First-principles data

bare Ru(0001), reaction Ru(chd)(CO)3 → Ru(chd)(CO)2* + CO* (Ru(chd)(CO)3 = tricarbonyl(1,3-cyclohexadiene)ruthenium) at a full inhibitor layer of butanal (bound by butanal → C4H7O* + ½ H2; 3.8 per nm²), less one molecule per cell,, 1.57 nm² cell | rev-vdW-DF2//r2SCAN+rVV10 (remark: not checked against measurements; the inhibitors move aside, over an unknown barrier; the top may be a constrained point on the way into the layer) | transition-state energy referenced to the reactants at infinite separation 0.19 eV | inhibitor-induced shift in transition-state energy (inhibited minus uninhibited surface, each at its best site) 3.62 eV
gaseous SiH(OSiH3), name: hydrido(siloxo)silicon | ωB97M-V//ωB97X-D3(BJ) | positive-ion energy change on relaxing from the neutral's geometry -0.60 eV | E(anion, optimized) − E(anion, neutral geometry) -0.24 eV